First-principles data

rutile TiO$_2$ with 3 Ti replaced by V and 1 by Li in a supercell of 16 formula units, stress-free P1 structure, lowest-energy arrangement identified by r²SCAN+rVV10 (remark: not checked against measurements) => maximum displacement d$_{max}$ of O from its ideal site 0.15 angstrom
MoO$_2$(acac)2 adsorbed on Mo(321) precovered with 5.4 Al per nm², 1.67 nm² cell, acac: acetylacetonate by rev-vdW-DF2 => minimum adsorbate–surface O–Al distance 1.80 angstrom, C-H bond length of the adsorbed species 1.17 angstrom, length of the longest C-C bond within the adsorbed species 1.50 angstrom, longest molybdenum-oxygen bond length in the adsorbate 2.15 angstrom, longest carbon-oxygen bond length in the adsorbate 1.41 angstrom
gas-phase silylation reaction RuOF$_4$ + SiH$_2$Cl$_2$ → RuO(SiHCl$_2$)F$_3$ + HF by transition-state theory with Eckart tunneling on ωB97M-V//ωB97X-D3(BJ) (remark: not checked against measurements) => log10 of the fraction of collisions leading to reaction at 100 °C (high-pressure limit) -23.6, log10 of the fraction of collisions leading to reaction at 200 °C (high-pressure limit) -19.8, log10 of the fraction of collisions leading to reaction at 300 °C (high-pressure limit) -17.2, log10 of the fraction of collisions leading to reaction at 400 °C (high-pressure limit) -15.4
diamond (C), substitutional N complexed with substitutional Sn, charge 0, spin 1/2, about Cs symmetry, nucleus: N with 2 C at 1.41 Å and 1 Sn at 1.85 Å, part of the defect, 2.01 Å from the atom with the most spin by DFT-HSE06 => atomic p spin population ρ$_p$ (PAW sphere) 0.127 electrons
the reaction SiCl2* → SiCl* + Cl* on Si-terminated Mo3Si(110) precovered with 11.8 O per nm², 1.35 nm² cell by optB88-vdW//rev-vdW-DF2 (remark: the same calculation in rev-vdW-DF2 missed its lab check on clean surfaces' barriers; the layer has a lower arrangement that the search missed; the saddle has no imaginary mode on a rigid slab; the surface itself rearranges; the layer rearranges into a higher form than its reference, and a lower one may exist) => TS energy shift, covered minus clean surface, gas-referenced 0.50 eV
wurtzite AlN, aluminum–nitrogen divacancy, M$_{tot}$ = 0 μ_B at q = 0, M$_{tot}$ = 1 μ_B at q = -1 by DFT-HSE06 (remark: a lower electronic state was found; other motions may carry the capture; such barriers missed their lab check, and real ones can be far lower) => activation barrier for capture of a hole at charge -1, Marcus model 0.21 eV
rutile GeO$_2$ (space group P4$_2$/mnm), Zn-on-Ge substitution, μ$_{tot}$(q = 0) = 2 μB, μ$_{tot}$(q = -1) = 1 μB, q = 0 in a metastable atomic configuration by DD-r²SCAN (remark: a lower electronic state was found; such values missed their lab check) => photon energy of vertical emission on electron capture at charge 0, if radiative 2.04 eV, vertical excitation energy from the VBM to the defect level, initial charge state 0 2.96 eV
ZrO$_2$ in the tetragonal P42/nmc structure with Nd replacing 6.25% of the cations, charge-balanced by vacancies on 1.56% of the O sites, coherent with the (111) plane of the polar phase at +2% biaxial strain, in its own most stable orientation, one SQS supercell (Zr$_{30}$Nd$_2$O$_{63}$) by DFT-PBEsol (remark: the same calculation in r2SCAN+rVV10 missed its lab check; the tetragonal cell is distorted, and is tetragonal only on average; linear only in small fields) => ε$_r$^S (static, mean) 39.0, out-of-plane static permittivity at fixed strain, fourfold axis about 55° from the film normal 29.0, lowest principal low-frequency permittivity at constant strain, electronic plus ionic 22.5, intermediate principal value of the clamped static dielectric tensor 34.6, maximum principal value of the clamped static dielectric tensor (constant strain) 59.9
aqueous [Hg(NO3)2(H2O)4], distorted octahedral, singlet, ligand bound by 2 O; ligand, in any protonation state: nitrate by B3LYP-D4/C-PCM with no outer waters => shortest bond length d(Hg–O) between the Hg centre and the ligand 2.454 angstrom, longest Hg–O(ligand) bond length 2.479 angstrom, minimum Hg–O(H2O) bond distance 2.382 angstrom, Hg–H2O bond length (max) 2.420 angstrom
InAlP$_2$ in the P-4m2 structure with 12.5% Cd occupancy of the Al sublattice (1.4×10²¹ cm⁻³), neutral dopants arranged periodically in an ordered alloy, fixed undoped r2SCAN cell, without spin-orbit interaction by DFT-r2SCAN (remark: the same calculation in HSE06 missed its lab check) => calculated band-gap change ΔE$_g$ for jellium hole doping of the pure host to the same carrier concentration 0.054 eV, hole optical effective mass (undoped host, same hole concentration, jellium background) 0.702 m_e, ħω_p (unscreened, undoped host with jellium background, equal hole density) 1.63 eV
aqueous cleavage of the Si-C bond of Si(OH)2F-CH2SiH3 (a cluster model of SiC or SiCO) by HF with H3O⁺, extra explicit H2O: 3, etchant: 1 mol/L, preassociated, mechanism: associative by LC-ωPBE-D3(BJ)/SMD//B3LYP-D4 (remark: this method missed its lab check; the change with temperature is unreliable) => log10 of the per-bond transition state theory rate in s⁻¹ at 80 °C with 1 M preformed etchant complex -11.7
Ni$_3$Si (space group Pm-3m), Rh-on-Ni substitution, chemical-potential range limited by precipitation of the pure elements or by vacancies forming spontaneously, without other compounds as competing phases by optB86b-vdW on r²SCAN geometries (remark: not checked against measurements) => solution energy of Rh under Ni-rich conditions, relative to bulk Rh 0.25 eV, solution energy of Rh under Si-rich conditions, relative to bulk Rh -0.36 eV
AlH$_2$ on the Al-terminated (110) surface of Al$_3$Ta precovered with 17.9 Ta/nm², surface cell area 1.4 nm² by rev-vdW-DF2 (remark: this method missed its lab check on clean surfaces; an adsorbed state may be short-lived) => E$_{form}$ (ref. Al(s), H$_2$(g)) -2.24 eV, adsorption energy relative to that on the clean surface (positive = destabilized) -2.10 eV
NbC (space group Fm-3m), Be diffusion via vacancies, substituting for C, as a complex with a vacant C site by DFT-r2SCAN => net atomic charge of Be from Bader analysis, lowest-energy state 0.14 e, magnetic moment of the beryllium atom in the minimum-energy configuration 0 Bohr magnetons, defect-induced volume change upon relaxation, lowest-energy state 2.4 Å3, nearest beryllium-niobium separation in the lowest-energy state 2.24 angstrom
NiSi (space group Pnma), vanadium-on-Si substitution by PBEsol on r²SCAN geometries (remark: not checked against measurements) => defect formation energy of dissolved V, chemical potentials fixed by bulk V and bulk Si 1.96 eV
the reaction TiF4* + Si* → TiF3* + SiF* on Si/Ti-terminated C54-TiSi2(131) (axes a < b < c) by harmonic transition-state theory on optB88-vdW//rev-vdW-DF2 (remark: the same calculation in rev-vdW-DF2 missed its lab check on barriers) => common logarithm of the rate constant of the forward reaction in s⁻¹ per site, at 200 °C and unit coverages 2.8, common logarithm of the rate constant of the forward reaction in s⁻¹ per site, at 300 °C and unit coverages 4.5, common logarithm of the rate constant of the forward reaction in s⁻¹ per site, at 400 °C and unit coverages 5.8, log10 of the reverse rate coefficient in s⁻¹ per surface site at 300 °C, for unit coverages of the reacting species 4.9
Hf substituting for one Sc atom at a depth of 2.6 Å in Sc-terminated ScSi(010), axes labelled so that c < a < b by RPBE on rescaled rev-vdW-DF2 geometries (remark: the same calculation in rev-vdW-DF2 missed its lab check on pure metals; reference state: run without spin, though it may be magnetic) => energy change on moving the impurity to this site from an equivalent site 4.8 Å below the surface 0.02 eV
a-In–Ga–Zn–O with cation ratio In:Ga:Zn = 10:1:1, Zn atom (bonded to 4 O; 3.71 Å from the defect) at an O vacancy (charge 0; the missing O was bonded to 2 In and 1 Ga; nearest metals In at 1.7 Å, Ga at 1.8 Å, In at 2.6 Å, Zn at 3.7 Å and Ga at 3.8 Å) by HSE06 on r²SCAN geometries (remark: such values missed their lab check; a learned potential made the glass) => electric quadrupole interaction constant C_Q(⁶⁷Zn) -26.2 MHz
a-In–Ga–Zn–O with cation ratio In:Ga:Zn = 2:1:2, O atom (bonded to 2 In and 1 Zn; 2.71 Å from the defect) at an O vacancy (charge 0; the missing O was bonded to 3 In and 1 Zn; nearest metals In at 1.7 Å, Zn at 1.8 Å, In at 2.1 Å, In at 2.6 Å and Zn at 3.5 Å) by LAK on r²SCAN geometries (remark: such values missed their lab check; a learned potential made the glass) => ¹⁷O C_Q 5.15 MHz
amorphous In-Zn oxide (In:Zn = 2:1), O atom (neighbours Zn at 1.97 Å (which has 4 O), Zn at 1.98 Å (4 O), In at 2.06 Å (4 O), In at 2.35 Å (6 O)), defect-free, quenched sample 5, 1 eV broadening, energy scale calibrated to ZnO's measured peak by r²SCAN with half a core hole (remark: such values missed their lab check; a learned potential made the glass) => O K-edge onset energy (σ = 0.25 Mb) 531.11 eV, centre of gravity of the oxygen K-edge X-ray absorption spectrum over 528–548 eV 538.77 eV, position of the 1st of 3 absorption peaks at the O K edge 535.7 eV, O K-edge XAS peak position (peak 2 of 3) 539.0 eV, O K-edge photoabsorption peak location (no. 3 of 3) 541.6 eV
Ga dangling bond back-bonded to three N atoms near the interface of SiO$_2$ on the polar faces of Al$_{0.25}$Ga$_{0.75}$N, 0.6 Å into the Al0.25Ga0.75N from interface 1, the metal face, (0001), of Al0.25Ga0.75N against SiO2, total charge 0, reaction: Ga• + H2 → Ga-H + H by DFT-r2SCAN (remark: one path at one site in one model; not checked against measurements) => ΔE of reaction, isolated reactants to isolated products 1.31 eV
Zn substituting for Al near the a-Al$_2$O$_3$/a-In$_3$GaZn$_2$O$_8$ interface, distance to interface 1 = 1.3 Å, in a-Al$_2$O$_3$, O coordination number 4 by DFT-HSE06 (remark: one site in one model; shallow levels aren't counted; includes a wider rearrangement of the stack) => stable charge state at the VBM of amorphous In$_3$GaZn$_2$O$_8$ 1 e, q at E$_F$ = E$_{CBM}$ of amorphous In$_3$GaZn$_2$O$_8$ -1 e
the aqueous cleavage of the Si-N bond of Si(OH)F2-NHSiH3 (a cluster model of silicon nitride) by two HF, 3 further explicit waters, etchant at 1 mol/L, its parts already together, associative path by LC-ωPBE-D3(BJ)/SMD//B3LYP-D4 (remark: this method missed its lab check; no saddle was found, so a constrained structure stands in for it) => free energy of the third transition state (Si-N bond breaking) with respect to the isolated reactants at 25 °C 5.0 kJ mol⁻¹
*RuCl2(CO)3 → *RuCl(CO)3 + *Cl on Ru(0001) predosed with boron to 23.6 atoms nm⁻², surface cell area 1.02 nm² by harmonic transition-state theory on r²SCAN+rVV10//rev-vdW-DF2 (remark: the same calculation in rev-vdW-DF2 missed its lab check on clean surfaces' barriers; the layer has a lower arrangement that the search missed; the saddle has no imaginary mode on a rigid slab; the search may have missed a lower arrangement of the layer; may be too fast, as any rise to the separated fragments isn't counted; further bonds break past the saddle) => log10 of the reactive uptake coefficient per gas-surface collision at T = 300 °C 0.0